Simulation summary

compound  space group  system  functional  surface energy [J m-2]
AgMg2AlSe4  No. 121  (001) surface  r²SCAN+rVV10  0.75
NiRhBi4  No. 14  (001) surface, no spin  r²SCAN+rVV10  0.79
Ga5Al3GeO14  No. 146  (01-12) surface  r2SCAN  1.46
CuAu-ordered In0.5Al0.5As  -  (001) surface  r2SCAN  0.90